Compound	System	Method	Remark	Peak cross-section of the O K-edge absorption (1st of 3 peaks) [Mb]	Peak cross-section of the O K-edge absorption (2nd of 3 peaks) [Mb]	Peak cross-section of the O K-edge absorption (3rd of 3 peaks) [Mb]
amorphous InGaZnO4	O atom (neighbours Ga at 1.87 Å (which has 4 O), Ga at 1.93 Å (4 O), Ga at 1.93 Å (4 O)), defect-free, quenched sample 3, 1 eV broadening, energy scale calibrated to ZnO's measured peak	r2SCAN with a full core hole	not checked against measurements; a learned potential made the glass	1.38	0.56	0.41